Calculated properties

| Crystal | Case | Functional | Remark | E_bind (> 0 if bound) relative to interstitial H 5.5 Å into amorphous La2O3, EF at VBM (a-La2O3) [eV] | E_bind (> 0 if bound) relative to interstitial H 5.5 Å into amorphous La2O3, EF at mid-gap (a-La2O3) [eV] |
|---|---|---|---|---|---|
| an O vacancy with added H near the interface of amorphous La2O3 on amorphous SiO2 | 1.8 Å into the amorphous La2O3 from interface 1 | r²SCAN | one site in one model; the defect moves or rebonds away from this site; a lower structure may be missing; the passivant doesn't stay bonded at the defect; includes a wider rearrangement of the stack; an unsure charge correction; not checked against measurements | -0.39 | -0.39 |